Simulation summary

[r²SCAN] SrAu3Ge (C2/m), neutral germanium-site vacancy (V_Ge), 30-atom cell: density of electronic states g(E) within roughly 0.4 eV on either side of the Fermi level = 0.339 states/eV per atom
[vdW-DF2] Sr2Pt3PdAl4 (P-4m2): density of electronic states g(E) within roughly 0.4 eV on either side of the Fermi level = 0.497 states/eV per atom
[r²SCAN] LaYAl2 (Fm-3m), neutral B interstitial, 32-atom cell: density of electronic states g(E) within roughly 0.4 eV on either side of the Fermi level = 0.469 states/eV per atom
[SG4] PtCu5Zn6 (Immm): density of electronic states g(E) within roughly 0.4 eV on either side of the Fermi level = 0.276 states/eV per atom
[AM05] Nb4VRu (P4/mmm), palladium on the ruthenium site (Pd_Ru), 1 in 4: density of electronic states g(E) within roughly 0.4 eV on either side of the Fermi level = 1.003 states/eV per atom
[optB88-vdW] TiSn2PtSe8 (P1): density of electronic states g(E) within roughly 0.4 eV on either side of the Fermi level = 0.341 states/eV per atom
[r²SCAN] Co3GaC (Pm-3m), B substituting for C, 1 in 7: density of electronic states g(E) within roughly 0.4 eV on either side of the Fermi level = 0.722 states/eV per atom
[SOGGA] TiSi2 (P3212), Ag substituting for Si, 1 in 18: density of electronic states g(E) within roughly 0.4 eV on either side of the Fermi level = 0.527 states/eV per atom
[HSE06] Sc4Ir2Au (R-3m), zinc on the gold site (Zn_Au), 1 in 4: density of electronic states g(E) within roughly 0.4 eV on either side of the Fermi level = 0.470 states/eV per atom
[r²SCAN] Sr2MgPd3Ge4 (C222), barium on the strontium site (Ba_Sr), 1 in 6: density of electronic states g(E) within roughly 0.4 eV on either side of the Fermi level = 0.462 states/eV per atom
[r2SCAN+SOC] Sr2AuIn6 (P-3): density of electronic states g(E) within roughly 0.4 eV on either side of the Fermi level = 0.445 states/eV per atom
[r2SCAN-L] Cu3AsS4 (P-43m): density of electronic states g(E) within roughly 0.4 eV on either side of the Fermi level = 0.397 states/eV per atom
[vdW-DF] HfTa3C2 (P63/mmc): density of electronic states g(E) within roughly 0.4 eV on either side of the Fermi level = 0.581 states/eV per atom
[r2SCAN+D3(BJ)-ATM] TiTaN (P3m1), carbon on the nitrogen site (C_N), 1 in 9: density of electronic states g(E) within roughly 0.4 eV on either side of the Fermi level = 0.277 states/eV per atom
[r2SCAN+rVV10] Cr3Ni5 (Cmmm), neutral chromium-site vacancy (V_Cr) (next to 2 Cr and 10 Ni), 32-atom cell: density of electronic states g(E) within roughly 0.4 eV on either side of the Fermi level = 1.045 states/eV per atom, degree of spin polarisation around E_F = 39.73 %, net spin magnetic moment per cell = 34.73 Bohr magnetons, largest atomic spin magnetic moment = 2.616 Bohr magnetons
[r²SCAN] MgNi6Ge6 (P6/mmm): density of electronic states g(E) within roughly 0.4 eV on either side of the Fermi level = 0.445 states/eV per atom
[HISS] CrPd5P (P4/mmm): density of electronic states g(E) within roughly 0.4 eV on either side of the Fermi level = 0.227 states/eV per atom, degree of spin polarisation around E_F = 31.69 %, largest atomic spin magnetic moment = 3.593 Bohr magnetons
[SOGGA] Y6AuAg5 (P2/m), mercury on the gold site (Hg_Au), 1 in 4: density of electronic states g(E) within roughly 0.4 eV on either side of the Fermi level = 0.792 states/eV per atom
[r2SCAN+rVV10] CrCuAl2 (P4/mmm), neutral aluminum-on-chromium antisite (Al_Cr), 32-atom cell: density of electronic states g(E) within roughly 0.4 eV on either side of the Fermi level = 0.424 states/eV per atom, degree of spin polarisation around E_F = 7.35 %, net spin magnetic moment per cell = 18.28 Bohr magnetons, largest atomic spin magnetic moment = 2.762 Bohr magnetons
[r2SCAN+rVV10] Mn12Ge5 (R32), neutral manganese-on-germanium antisite (Mn_Ge) (10-fold site), 34-atom cell: density of electronic states g(E) within roughly 0.4 eV on either side of the Fermi level = 0.693 states/eV per atom, degree of spin polarisation around E_F = -45.29 %, net spin magnetic moment per cell = 87.57 Bohr magnetons, largest atomic spin magnetic moment = 3.843 Bohr magnetons
[rVV10] L12 TiPd3, sodium on the titanium site (Na_Ti), 25% Na (remark: doubtful: the average over energy may be far from the value at the Fermi level itself, and can even change the other way): density of electronic states g(E) within roughly 0.4 eV on either side of the Fermi level = 0.681 states/eV per atom
[TM] IrCo11 (P-6m2): density of electronic states g(E) within roughly 0.4 eV on either side of the Fermi level = 0.951 states/eV per atom, degree of spin polarisation around E_F = -49.49 %, largest atomic spin magnetic moment = 1.717 Bohr magnetons
[LDA] ditantalum silicide (I4/mcm), bismuth on the silicon site (Bi_Si), 1 in 8: density of electronic states g(E) within roughly 0.4 eV on either side of the Fermi level = 0.634 states/eV per atom
[HSE06] mercury chromium selenide (I41/amd), gold on the mercury site (Au_Hg), 1 in 4: density of electronic states g(E) within roughly 0.4 eV on either side of the Fermi level = 0.167 states/eV per atom, degree of spin polarisation around E_F = 41.22 %, net spin magnetic moment per cell = 23.14 Bohr magnetons, largest atomic spin magnetic moment = 3.165 Bohr magnetons